DFT results

compound & symmetry & system & method & remark & result \\
\hline
gas-phase reaction Ir(allyl)(C2H4)2 + H2 → IrH(C2H4)2 + propene & - & - & CCSD(T)//PBE0-D3(BJ) & not checked against measurements & reaction enthalpy change, ΔH_rxn (298 K) 84.5 kJ mol⁻¹ \\
RhF5 adsorbed on RhSi(011) (MnP type, b < a < c setting) with Si termination & - & - & RPBE//rev-vdW-DF2 & the same calculation in rev-vdW-DF2 missed its lab check & adsorption energy E_ads (negative = bound) -5.47 eV; formation energy referenced to solid Rh and gas-phase HF and H2 0.92 eV \\
Ag segregant at the Ta-terminated Cu(111)/WC-type TaN(0001) coincidence interface & - & substituting on the most compressed Cu site, one solute atom per 0.66 nm², matched at 4:3 surface cells, rotated by 30°, TaN strained by -0.6% and -0.6% & r²SCAN & not checked against measurements; an idealized interface, with no sites tried inside the TaN & E_seg vs. substitutional solute in bulk Cu (E_seg < 0: segregation favored) -0.01 eV \\
gas-phase reaction B(CH2tBu)Cl2 → BCl2 + CH2tBu & - & - & a collision-limit estimate on ωB97M(2)//PBE0-D3(BJ) & not checked against measurements & log10 of the upper-bound first-order rate constant (s⁻¹) in the high-pressure limit at 200 °C -27.8; log10 of the upper-bound first-order rate constant (s⁻¹) in the high-pressure limit at 300 °C -19.4; log10 of the upper-bound first-order rate constant (s⁻¹) in the high-pressure limit at 400 °C -13.5 \\
aqueous cleavage of the Si-C bond of Si(OH)3-CH=CH2 (a cluster model of a low-k film, as made or after a plasma) by HF & - & 3 further explicit waters, etchant at 1 mol/L, associative path & ωB97M-V/SMD//B3LYP-D4 & this method missed its lab check & Gibbs energy of activation at 25 °C taken as the largest increase from the reactants or any preceding minimum 135.8 kJ mol⁻¹; log10 of the pseudo-first-order Eyring rate constant per bond in s⁻¹ at 25 °C and 1 mol/L etchant -11.0; log k2 (Eyring, per bond, k2 in M⁻¹ s⁻¹, 25 °C, infinite dilution) -11.0 \\
amorphous TiO2 film surface with an areal OH density of 4.1/nm² & - & reaction [C4H9O3P]H* + MoCl5 → [C4H9O3P]MoCl4* + HCl at a full inhibitor layer of butylphosphonic acid (bound by BuPO3H2 + OH* → PC4H10O3* + H2O; 3.4 per nm²), 1.46 nm² cell, gas at 10 Pa & transition-state theory on r2SCAN+rVV10 & not checked against measurements; from a constrained structure, not a true saddle; one patch of a glass that a learned potential made; the products lie above the transition state; with estimated vibrations & log10 of the net rate per site in s⁻¹ at 250 °C, for this reaction in the absence of competing ones -1.5; log10 of the net rate per site in s⁻¹ at 400 °C, for this reaction in the absence of competing ones -0.9; log10 of the net rate per site in s⁻¹ at 550 °C, for this reaction in the absence of competing ones -0.7 \\
the gas-phase dissociative electron attachment e⁻ + Sn(allyl)2 → Sn(allyl)⁻ (rearranged) + allyl & - & - & B2GP-PLYP-D3(BJ)//ωB97X-D3(BJ) & not checked against measurements & thermodynamic threshold energy at 0 K 1.18 eV \\
the gas-phase dissociation P(OH)2⁺ → P(OH) + OH⁺ & - & - & ωB97M-V//ωB97X-D3(BJ) & not checked against measurements & ΔE of dissociation at 0 K 10.11 eV \\
Ru(CH2CHCH)* → Ru* + CH2CHCH* on the Ru(0001) surface & - & - & RPBE//rev-vdW-DF2 & this method puts whole depositions too far uphill & reaction energy for separately adsorbed reactants and products 0.01 eV \\
gaseous SiF(NH2)3⁺ & - & doublet, cation of: triaminofluorosilane & ωB97X-D3(BJ) & - & widest N–Si–N angle 112 deg \\
Ir(211): SiHOC(CH3)(CHC(CH3)(O))* -> SiOC(CH3)(CHC(CH3)(O))* + H* & - & - & r2SCAN+rVV10//rev-vdW-DF2 & the same calculation in rev-vdW-DF2 missed its lab check & intrinsic activation energy of the surface step, from the adsorbed reactant 0.88 eV \\
(0001)-oriented GaN with OH (θ = 0.75) and H2O (θ = 0.25) on separate top Ga atoms, after F-for-OH substitution at an areal density of 5.7 × 10¹⁴ cm⁻² & - & reaction OH(surface) + 1/2 F2(g) → F(surface) + 1/2 O2(g) + 1/2 H2(g), 1.05 nm² cell & rev-vdW-DF2//r2SCAN+rVV10 & not checked against measurements; the polar slab has an unscreened field; the starting surface has a lower form & mean energy of reaction for building up this coverage from zero -0.52 eV \\
RuSb & Pnma, no. 62 & averaged over orientations, single crystal with fully diffuse surfaces & PBEsol + a Boltzmann size-effect model & not checked against measurements; its bulk resistivity comes from a calculation that missed its lab check & resistivity at 295 K for a film thickness of 5 nm 86.5 μΩ·cm; resistivity at 295 K for a film thickness of 10 nm 79.3 μΩ·cm; resistivity at 295 K for a film thickness of 20 nm 75.9 μΩ·cm; resistivity at 295 K for a film thickness of 50 nm 74.0 μΩ·cm \\
SiC & F-43m, no. 216 & B_C at the ISF on the (111) plane, charge -1 & PBEsol on r2SCAN geometries & not checked against measurements & dopant segregation energy at the site closest to the fault plane, taken from the side of the polar fault with the lower dopant energy, negative values meaning segregation is favored 0.061 eV; dopant segregation energy at the most favorable site near the fault, taken from the side of the polar fault with the lower dopant energy, negative values meaning segregation is favored -0.033 eV \\
gas-phase dissociative electron attachment e⁻ + Rh(dmae) → Rh + dmae⁻ & - & dmae: 2-dimethylaminoethoxo & PBE0-D3(BJ)//ωB97X-D3(BJ) & not checked against measurements; a ground state's spin is unsure; an atom's spin-orbit lowering may be too small & thermodynamic threshold energy at 0 K 1.42 eV \\
wurtzite AlN doped with 16.7% Y on the cation sites & - & (0001) film at +2% biaxial strain, one quasi-random Al40Y8N48 cell & HSE06 on r2SCAN+rVV10 geometries & this method missed its lab check & computed band gap (counting any defect levels) 4.46 eV \\
H-passivated Ge(110) (one H per top-layer Ge) & - & recoil ejection of GeH from the surface, kick along the outward normal to the group GeH as a whole, which has 3 Ge-Ge bonds to the surface and whose Ge lies 1.26 Å below the highest atom, 1.36 nm² cell at 0 K, one trajectory after a recoil of 8.827 eV & r2SCAN molecular dynamics & - & kinetic energy of GeH along the surface normal at t = 10.6 fs 8.08 eV; kinetic energy of GeH along the surface normal at t = 22.31 fs 6.49 eV; kinetic energy of GeH along the surface normal at t = 35.15 fs 4.81 eV; kinetic energy of GeH along the surface normal at t = 50.46 fs 3.33 eV; kinetic energy of GeH along the surface normal at t = 70.26 fs 2.16 eV; kinetic energy of GeH along the surface normal at t = 92.3 fs 1.46 eV \\
otherwise H-covered Si(001)-2×1 & - & reaction Si2H6(g) → Si2H5* + H* (dissociative adsorption) at the two atoms of one dimer (bare Si and bare Si), 2.36 nm² cell & HSE06-D3(BJ)//r2SCAN+rVV10 with a CCSD(T) cluster correction & not checked against measurements & reactant adsorption energy (negative if bound) -0.45 eV; reaction energy ΔE, separated reactants → product -2.57 eV \\
hydrogen interstitial close to the amorphous Al2O3/amorphous In3GaZn2O8 interface & - & 0.5 Å into the amorphous In3GaZn2O8 from interface 1, bonded to 1 O at charge +1, bonded to 1 In + 1 Zn at charge -1 & r²SCAN & one site in one model; a metastable level in HSE06; the glass itself may hold the carrier; the same calculation in HSE06 missed its lab check & 0/-1 trap level above the valence band edge of amorphous In3GaZn2O8 0.63 eV \\
gas-phase dissociation As(tBu) → As + tBu & - & - & PBE0-D3(BJ)//ωB97X-D3(BJ) & not checked against measurements & D_0 2.03 eV \\
solid Co(C8H12)(C9H7) (C8H12 has SMILES CC1=C(C)C(C)=C1C, C9H7 has SMILES c1cc[c-]2cccc2c1) & - & molecular crystal, space group P21, 2 formula units per primitive cell & PBE0-D4//rev-vdW-DF2 & the same calculation in rev-vdW-DF2 missed its lab check on differences between like compounds & electronic energy change on sublimation (no vibrational terms) 94.7 kJ mol⁻¹; heat of sublimation at 298 K 88.9 kJ mol⁻¹; DFT-D4 dispersion term in the electronic sublimation energy 105.4 kJ mol⁻¹ \\
amorphous SiO2 film surface with an areal OH density of 4.1/nm² & - & reaction O-H* + Ru(EtCp)2 → O-Ru(EtCp)* + EtCpH (Ru(EtCp)2 = bis(ethylcyclopentadienyl)ruthenium) at a full inhibitor layer of benzotriazole (bound by benzotriazole + OH* → C6H4N3* + H2O; 2.1 per nm²), less one molecule per cell,, 1.45 nm² cell, gas at 10 Pa & transition-state theory on optB88-vdW//r2SCAN+rVV10 & not checked against measurements; one patch of a glass that a learned potential made; the reference layer relaxed to a lower form; the slab has a lower form; with estimated vibrations & activation energy for reaction out of the adsorbed state from the Arrhenius equation at 250 °C 1.55 eV; log10(k/s⁻¹) from the adsorbed state at 250 °C -1.3; log10 kr (reverse reaction, kr in s⁻¹) at 250 °C 6.5; −kB d ln k_des/d(1/T) of the gaseous product at 250 °C 1.39 eV; log10 k in s⁻¹ for the product desorption step at 250 °C 1.7; log10 of the gross forward rate per site in s⁻¹ at 250 °C, not corrected for the reverse reaction -5.3 \\
Si dangling bond (backed by three Si) near the interface of HfO2/SiO2 on Si(001) (model 2) & - & 0.8 Å into the Si from interface 1, the upper (001) face of Si against SiO2 & HISS & one site in one model; shallow levels aren't counted & stable defect charge at EF − EV = 0, with EV that of Si 1 e; stable defect charge at the n-type limit of the Si gap (EF = E_CBM) -1 e \\
In2O3 in the amorphous state & - & In atom (neighbours O at 2.05, 2.10, 2.16 and 2.27 Å; nearest metal In at 3.13 Å; 2.23 Å from the defect) with the most spin in its sphere at an O vacancy (charge +1; the missing O was bonded to 4 In; nearest metals In at 1.9 Å, In at 2.2 Å, In at 2.3 Å, In at 2.6 Å and In at 3.6 Å) & r²SCAN & not checked against measurements; a learned potential made the glass; it may ionize in a larger cell; this method's Ga and In couplings were 30 to 70% too small in two measured radicals; the isotropic part lacks core polarization; this form is never the stable one in HSE06 & isotropic part of the ¹¹⁵In hyperfine tensor 2028 MHz; ¹¹⁵In hyperfine interaction along the principal axis of weakest coupling 1957 MHz; middle eigenvalue of the In-115 hyperfine matrix (ordered by magnitude) 1959 MHz; ¹¹⁵In HFCC (largest-magnitude principal component) 2167 MHz \\
gas-phase dissociation MoO2Cl(OEt)⁻ → MoO2Cl⁻ + OEt & - & - & ωB97M-V//ωB97X-D3(BJ) & not checked against measurements; unsure, as CCSD(T) disagrees; a ground state's spin is unsure; a structure keeps a stray imaginary mode & ΔE of dissociation at 0 K 3.57 eV \\
amorphous Al2O3 film surface with an areal OH density of 7.2/nm² & - & reaction O-H* + Mo(PhEt)2 → O-Mo(PhEt)(PhEt·H)* (Mo(PhEt)2 = bis(ethylbenzene)molybdenum) at a full inhibitor layer of aniline (bound by aniline + OH* → C6H6N* + H2O; 4.5 per nm²), 1.11 nm² cell, gas at 10 Pa & transition-state theory on r2SCAN+rVV10 & not checked against measurements; a structure isn't fully relaxed; a surface atom is drawn up, over an unknown barrier; crowded by its periodic images; from a constrained structure, not a true saddle; one patch of a glass that a learned potential made; the slab has a lower form; with estimated vibrations & log10(A / s⁻¹) for the reaction from the adsorbed state at 250 °C 12.2; log10(k/s⁻¹) from the adsorbed state at 250 °C -79.0 \\
MeNH2 adsorbed on bare cubic TaN(100), distorted & - & coverage 0.65 per nm², intact & r2SCAN+rVV10 & the thin slab distorts; the surface is metastable, as it has a lower form & substrate deformation energy E_def,sub 0.10 eV; adsorbate deformation energy 0.02 eV; interaction energy between the deformed adsorbate and the deformed surface -1.68 eV; change in nonlocal dispersion energy on adsorption -0.28 eV \\
zinc-blende InSb & - & Zr atom occupying an In lattice site, with the pure elements as reservoirs & rev-vdW-DF2 with HSE06 band edges & an unsure finite-size correction; not checked against measurements & defect formation energy E^f for a mid-gap Fermi level 0.45 eV; preferred defect charge q with the electron chemical potential at mid-gap 1 e \\
gaseous Li(OAc) & - & name: (acetato)lithium & CCSD(T)//ωB97X-D3(BJ) & not checked against measurements; more diffuse functions might bind the anion more & EA_ad 0.17 eV; anion vertical electron detachment energy (VEDE) 0.19 eV \\
the reaction BHBr* → BBr* + H* on Mo(110) & - & - & rev-vdW-DF2 & not checked against measurements & reaction energy for separately adsorbed reactants and products -0.06 eV \\
gas-phase reaction Zn(NMe2)(OH) → Zn(NMe2) + OH & - & - & PBE0-D3(BJ) & not checked against measurements & bond dissociation enthalpy, ΔH_298 401.4 kJ mol⁻¹; ΔS_rxn at 298 K and 1 bar 146 J/(mol K) \\
the aqueous equilibrium [Sr(H2O)9]²⁺ + C2H3O2⁻ ⇌ [Sr(C2H3O2)(H2O)8]⁺ + H2O & - & ligand, in any protonation state: acetate & LC-ωPBE-D3(BJ)/SMD//B3LYP-D4 with no outer waters & the same calculation in ωB97M-V/SMD missed its lab check; the method's mean absolute error on like measurements is 8.8 log units & log10 of the stability constant at 25 °C 2.1 \\